Computed values

SiH* dissociation to H* and Si* on the Mo(111) surface by harmonic transition-state theory on optB88-vdW//rev-vdW-DF2 (remark: the same calculation in rev-vdW-DF2 missed its lab check on barriers) => log10(k<sub>f</sub>/s⁻¹) at 200 °C 11.7, log10(k<sub>f</sub>/s⁻¹) at 300 °C 12.0, log10(k<sub>f</sub>/s⁻¹) at 400 °C 12.2, lg(k<sub>rev</sub>/s⁻¹) at 300 °C, site-normalised, unit coverages 7.8
*BH<sub>2</sub>Cl → *BH<sub>2</sub> + *Cl over Co(0001) by harmonic transition-state theory on optB88-vdW//rev-vdW-DF2 (remark: the same calculation in rev-vdW-DF2 missed its lab check on barriers) => log10(k<sub>f</sub>/s⁻¹) at 200 °C 10.6, log10(k<sub>f</sub>/s⁻¹) at 300 °C 11.0, log10(k<sub>f</sub>/s⁻¹) at 400 °C 11.4, lg(k<sub>rev</sub>/s⁻¹) at 300 °C, site-normalised, unit coverages 7.8, log10 γ at 300 °C, γ = reaction probability per gas-surface collision 0.0
surface reaction CH<sub>2</sub>NH<sub>2</sub>* → CH<sub>2</sub>NH* + H* on the Ni-terminated δ-Ni<sub>2</sub>Si(100) surface (axes b < a < c) by harmonic transition-state theory on r2SCAN+rVV10//rev-vdW-DF2 (remark: the same calculation in rev-vdW-DF2 missed its lab check on barriers) => log10(k<sub>f</sub>/s⁻¹) at 200 °C 3.5, log10(k<sub>f</sub>/s⁻¹) at 300 °C 5.4, log10(k<sub>f</sub>/s⁻¹) at 400 °C 6.7, lg(k<sub>rev</sub>/s⁻¹) at 300 °C, site-normalised, unit coverages 5.0
reaction TiCl<sub>4</sub>* + Al* → TiCl<sub>3</sub>* + AlCl* on Al-terminated Al<sub>3</sub>Ti(110) by harmonic transition-state theory on optB88-vdW//rev-vdW-DF2 (remark: the same calculation in rev-vdW-DF2 missed its lab check on barriers) => 200 °C forward rate constant per site at unit coverages, log10(k/s⁻¹) 5.2, 300 °C forward rate constant per site at unit coverages, log10(k/s⁻¹) 6.6, 400 °C forward rate constant per site at unit coverages, log10(k/s⁻¹) 7.6, lg(k<sub>rev</sub>/s⁻¹) at 300 °C, site-normalised, unit coverages 6.5
*NH<sub>2</sub>NH → *NH<sub>2</sub>N + *H over Ru(0001) by harmonic transition-state theory on rev-vdW-DF2 (remark: this method missed its lab check on barriers) => log10(k<sub>f</sub>/s⁻¹) at 200 °C 1.7, log10(k<sub>f</sub>/s⁻¹) at 300 °C 3.8, log10(k<sub>f</sub>/s⁻¹) at 400 °C 5.3, lg(k<sub>rev</sub>/s⁻¹) at 300 °C, site-normalised, unit coverages 0.5
reaction C2H4* → 2 CH2* on Al-terminated γ-TiAl(110) by harmonic transition-state theory on rev-vdW-DF2 (remark: this method missed its lab check on barriers) => log10(k<sub>f</sub>/s⁻¹) at 200 °C 3.8, log10(k<sub>f</sub>/s⁻¹) at 300 °C 5.4, log10(k<sub>f</sub>/s⁻¹) at 400 °C 6.6, lg(k<sub>rev</sub>/s⁻¹) at 300 °C, site-normalised, unit coverages -5.1, log10 γ at 300 °C, γ = reaction probability per gas-surface collision -9.0
reaction H2* + I* → HI* + H* on Si-terminated hexagonal MoSi2(10-11) by harmonic transition-state theory on rev-vdW-DF2 (remark: this method missed its lab check on barriers; the surface itself rearranges; DFT didn't follow the whole path) => 200 °C forward rate constant per site at unit coverages, log10(k/s⁻¹) -2.0, 300 °C forward rate constant per site at unit coverages, log10(k/s⁻¹) 0.1, 400 °C forward rate constant per site at unit coverages, log10(k/s⁻¹) 1.5
dissociation step SiF<sub>3</sub>N(CH<sub>3</sub>)<sub>2</sub>(a) → N(CH<sub>3</sub>)<sub>2</sub>(a) + SiF<sub>3</sub>(a) on the Si-terminated C49-TiSi<sub>2</sub>(021) slab (bulk cell with a < c < b) by harmonic transition-state theory on optB88-vdW//rev-vdW-DF2 (remark: the same calculation in rev-vdW-DF2 missed its lab check on barriers; DFT didn't follow the whole path) => log10(k<sub>f</sub>/s⁻¹) at 200 °C 2.8, log10(k<sub>f</sub>/s⁻¹) at 300 °C 4.1, log10(k<sub>f</sub>/s⁻¹) at 400 °C 5.1, lg(k<sub>rev</sub>/s⁻¹) at 300 °C, site-normalised, unit coverages -0.5, log10 γ at 300 °C, γ = reaction probability per gas-surface collision -7.9
reaction Ir(acac)3* + O* → Ir(acac)2* + CH3C(O)2CHC(CH3)O* on Ir(211), acac: acetylacetonate by harmonic transition-state theory on RPBE//rev-vdW-DF2 (remark: the path may rise further; only an estimate, as no saddle converged; further bonds break past the saddle) => 200 °C forward rate constant per site at unit coverages, log10(k/s⁻¹) -16.6, 300 °C forward rate constant per site at unit coverages, log10(k/s⁻¹) -11.6, 400 °C forward rate constant per site at unit coverages, log10(k/s⁻¹) -8.0, lg(k<sub>rev</sub>/s⁻¹) at 300 °C, site-normalised, unit coverages -21.3
splitting of surface-bound Rh(C<sub>2</sub>H<sub>4</sub>)(acac) into Rh(C<sub>2</sub>H<sub>4</sub>)* and acac* at Rh(111), acac: acetylacetonate by harmonic transition-state theory on rev-vdW-DF2 (remark: this method missed its lab check on barriers) => log10(k<sub>f</sub>/s⁻¹) at 200 °C 10.1, log10(k<sub>f</sub>/s⁻¹) at 300 °C 10.6, log10(k<sub>f</sub>/s⁻¹) at 400 °C 11.0, lg(k<sub>rev</sub>/s⁻¹) at 300 °C, site-normalised, unit coverages 10.6
CH<sub>2</sub>NCHC(ads) → CHNCHC(ads) + H(ads) on CoSi(100) with mixed Co/Si termination by harmonic transition-state theory on r2SCAN+rVV10//rev-vdW-DF2 (remark: the same calculation in rev-vdW-DF2 missed its lab check on barriers; the slab's lower magnetic state isn't used) => log10(k<sub>f</sub>/s⁻¹) at 200 °C 6.3, log10(k<sub>f</sub>/s⁻¹) at 300 °C 7.6, log10(k<sub>f</sub>/s⁻¹) at 400 °C 8.5, lg(k<sub>rev</sub>/s⁻¹) at 300 °C, site-normalised, unit coverages 7.6
reaction Al(CH<sub>3</sub>)<sub>2</sub>Cl* + ScCl<sub>3</sub>* → Al(CH<sub>3</sub>)<sub>2</sub>Cl<sub>2</sub>* + ScCl<sub>2</sub>* on the Al/Sc-terminated Al<sub>3</sub>Sc(111) surface by harmonic transition-state theory on optB88-vdW//rev-vdW-DF2 (remark: the same calculation in rev-vdW-DF2 missed its lab check on barriers; only an estimate, as no saddle converged) => 200 °C forward rate constant per site at unit coverages, log10(k/s⁻¹) 1.4, 300 °C forward rate constant per site at unit coverages, log10(k/s⁻¹) 3.4, 400 °C forward rate constant per site at unit coverages, log10(k/s⁻¹) 4.7, lg(k<sub>rev</sub>/s⁻¹) at 300 °C, site-normalised, unit coverages 11.6